rhombohedral Sr2CoReO6 in R-3, #148 by r²SCAN+U => magnitude of CQ(Co) 100 MHz, highest nuclear quadrupole resonance frequency of cobalt 21.5 MHz, EFG tensor eigenvalue Vzz for Re -21.0 ×10²¹ V/m², EFG asymmetry (Re) 0.00, magnitude of CQ(Re) 984 MHz, highest nuclear quadrupole resonance frequency of rhenium 295 MHz
monoclinic BiMnSe2Cl in C2/m, #12 by r²SCAN+rVV10 => magnitude of CQ(Cl) 12.8 MHz, highest nuclear quadrupole resonance frequency of chlorine 6.81 MHz
tetragonal Zr3RuCu2 in P4/mmm, #123 by r2SCAN => magnitude of CQ(Cu) 5.75 MHz, highest nuclear quadrupole resonance frequency of copper 2.88 MHz
orthorhombic Tl2CuGeCl5 in Cmc2_1, #36 by r²SCAN+rVV10 => magnitude of CQ(Ge) 34.4 MHz, highest nuclear quadrupole resonance frequency of germanium 5.72 MHz
orthorhombic CaIrSb in Pnma, #62 by r2SCAN => magnitude of CQ(Sb) 162 MHz, highest nuclear quadrupole resonance frequency of antimony 48.7 MHz
NbGaSb in P4/nmm by r2SCAN => magnitude of CQ(Ga) 30.3 MHz, highest nuclear quadrupole resonance frequency of gallium 15.2 MHz, EFG tensor eigenvalue Vzz for Sb 8.02 ×10²¹ V/m², EFG asymmetry (Sb) 0.00, magnitude of CQ(Sb) 105 MHz, highest nuclear quadrupole resonance frequency of antimony 31.6 MHz
orthorhombic LiZrSbS4 in Imma, #74 by r2SCAN => magnitude of CQ(Zr) 15.4 MHz, highest nuclear quadrupole resonance frequency of zirconium 4.62 MHz, EFG tensor eigenvalue Vzz for Sb 3.33 ×10²¹ V/m², EFG asymmetry (Sb) 0.95, magnitude of CQ(Sb) 43.8 MHz, highest nuclear quadrupole resonance frequency of antimony 11.7 MHz
monoclinic LaGaC in C2/m, #12 by r2SCAN => magnitude of CQ(Ga) 8.99 MHz, highest nuclear quadrupole resonance frequency of gallium 4.50 MHz, EFG tensor eigenvalue Vzz for C -5.69 ×10²¹ V/m², EFG asymmetry (C) 0.08
trigonal CaZn2Sb2 in P-3m1, #164 by r²SCAN+rVV10 => magnitude of CQ(Zn) 2.89 MHz, highest nuclear quadrupole resonance frequency of zinc 0.866 MHz, EFG tensor eigenvalue Vzz for Sb -2.79 ×10²¹ V/m², EFG asymmetry (Sb) 0.00, magnitude of CQ(Sb) 36.6 MHz, highest nuclear quadrupole resonance frequency of antimony 11.0 MHz
tetragonal Pt2ZnAl in P4/mmm, #123 by r2SCAN => magnitude of CQ(Al) 2.90 MHz, highest nuclear quadrupole resonance frequency of aluminum 0.871 MHz
orthorhombic C8H4BrNO3 in Pna2_1, #33 by r²SCAN+rVV10 => magnitude of CQ(Br) 567 MHz, highest nuclear quadrupole resonance frequency of bromine 284 MHz
orthorhombic Cs2ZrBi2 in Ibam, #72 by r²SCAN+rVV10 => magnitude of CQ(Zr) 28.3 MHz, highest nuclear quadrupole resonance frequency of zirconium 8.48 MHz, EFG tensor eigenvalue Vzz for Bi 36.2 ×10²¹ V/m², EFG asymmetry (Bi) 0.22, magnitude of CQ(Bi) 370 MHz, highest nuclear quadrupole resonance frequency of bismuth 61.4 MHz
cubic Lu4Os7Ge6 in Im-3m, #229 by r2SCAN => magnitude of CQ(Ge) 5.93 MHz, highest nuclear quadrupole resonance frequency of germanium 0.989 MHz
orthorhombic CuPdS2 in Pmna, #53 by r2SCAN => magnitude of CQ(S) 7.95 MHz, highest nuclear quadrupole resonance frequency of sulfur 4.02 MHz
CsBiBeTe3 in P21/m by r²SCAN+rVV10 => magnitude of CQ(Bi) 41.0 MHz, highest nuclear quadrupole resonance frequency of bismuth 6.76 MHz, EFG tensor eigenvalue Vzz for Be -0.158 ×10²¹ V/m², EFG asymmetry (Be) 0.45, magnitude of CQ(Be) 0.202 MHz, highest nuclear quadrupole resonance frequency of beryllium 0.104 MHz
tetragonal Ba2CaTe2 in P4/mbm, #127 by r²SCAN+rVV10 => magnitude of CQ(Ca) 2.59 MHz, highest nuclear quadrupole resonance frequency of calcium 0.555 MHz, EFG tensor eigenvalue Vzz for Te 7.78 ×10²¹ V/m², EFG asymmetry (Te) 0.79
orthorhombic BaSrMgP2 in Cmc2_1, #36 by r²SCAN+rVV10 => magnitude of CQ(Sr) 36.9 MHz, highest nuclear quadrupole resonance frequency of strontium 6.15 MHz, EFG tensor eigenvalue Vzz for Mg -0.89 ×10²¹ V/m², EFG asymmetry (Mg) 0.64, magnitude of CQ(Mg) 4.28 MHz, highest nuclear quadrupole resonance frequency of magnesium 1.20 MHz
orthorhombic Ti2NbSi in Cmcm, #63 by r2SCAN => magnitude of CQ(Nb) 52.1 MHz, highest nuclear quadrupole resonance frequency of niobium 8.09 MHz, EFG tensor eigenvalue Vzz for Si -1.09 ×10²¹ V/m², EFG asymmetry (Si) 0.62
orthorhombic CuZnRuO4 in Imma, #74 by r²SCAN+U => magnitude of CQ(Zn) 4.77 MHz, highest nuclear quadrupole resonance frequency of zinc 1.41 MHz, EFG tensor eigenvalue Vzz for Ru 13.2 ×10²¹ V/m², EFG asymmetry (Ru) 0.66, magnitude of CQ(Ru) 146 MHz, highest nuclear quadrupole resonance frequency of ruthenium 40.9 MHz
triclinic C9H16ClNO5 in P-1, #2 by r²SCAN+rVV10 => magnitude of CQ(Cl) 6.51 MHz, highest nuclear quadrupole resonance frequency of chlorine 3.41 MHz
orthorhombic Mg2Ni2In in Immm, #71 by r2SCAN => magnitude of CQ(Ni) 4.71 MHz, highest nuclear quadrupole resonance frequency of nickel 2.40 MHz, EFG tensor eigenvalue Vzz for In 21.6 ×10²¹ V/m², EFG asymmetry (In) 0.67, magnitude of CQ(In) 403 MHz, highest nuclear quadrupole resonance frequency of indium 64.6 MHz
rhombohedral Na2V3Br8 in R-3m, #166 by r²SCAN+U+rVV10 => magnitude of CQ(V) 0.906 MHz, highest nuclear quadrupole resonance frequency of vanadium 0.194 MHz
tetragonal Sr2Rh3CuSb4 in P-4m2, #115 by r2SCAN => magnitude of CQ(Cu) 2.00 MHz, highest nuclear quadrupole resonance frequency of copper 1.00 MHz
BaLaCuO3 in Cmcm by r2SCAN => magnitude of CQ(La) 104 MHz, highest nuclear quadrupole resonance frequency of lanthanum 21.2 MHz, EFG tensor eigenvalue Vzz for Cu -12.6 ×10²¹ V/m², EFG asymmetry (Cu) 0.24, magnitude of CQ(Cu) 67.1 MHz, highest nuclear quadrupole resonance frequency of copper 33.9 MHz
V2RuGe in Ama2 by r2SCAN => magnitude of CQ(Ge) 10.3 MHz, highest nuclear quadrupole resonance frequency of germanium 1.67 MHz
C16H20MnN2O18 in P-1 by r²SCAN+U+rVV10 => magnitude of CQ(Mn) 9.60 MHz, highest nuclear quadrupole resonance frequency of manganese 2.67 MHz
trigonal ZnNbF6 in P312, #149 by r2SCAN => magnitude of CQ(Nb) 94.2 MHz, highest nuclear quadrupole resonance frequency of niobium 15.7 MHz, EFG tensor eigenvalue Vzz for F 8.73 ×10²¹ V/m², EFG asymmetry (F) 0.33
orthorhombic ScRuRhGa in Pmmm, #47 by r2SCAN => magnitude of CQ(Ga) 17.4 MHz, highest nuclear quadrupole resonance frequency of gallium 9.33 MHz
rhombohedral CaMg2Pd4Sn in R-3m, #166 by r2SCAN => magnitude of CQ(Mg) 0.216 MHz, highest nuclear quadrupole resonance frequency of magnesium 0.065 MHz, EFG tensor eigenvalue Vzz for Sn -4.88 ×10²¹ V/m², EFG asymmetry (Sn) 0.00
orthorhombic Rh4GaAs in Pmc2_1, #26 by r2SCAN => magnitude of CQ(As) 44.4 MHz, highest nuclear quadrupole resonance frequency of arsenic 22.6 MHz
hexagonal Sr3SbAs2 in P-62m, #189 by r²SCAN+rVV10 => magnitude of CQ(As) 256 MHz, highest nuclear quadrupole resonance frequency of arsenic 128 MHz
monoclinic Pd8Ga2Sb in C2/m, #12 by r2SCAN => magnitude of CQ(Sb) 134 MHz, highest nuclear quadrupole resonance frequency of antimony 39.4 MHz